First-principles data

Sc6In2N (space group Fm-3m), neutral H interstitial, 36-atom cell, from the pure elements by r²SCAN -> energy of formation -0.7 eV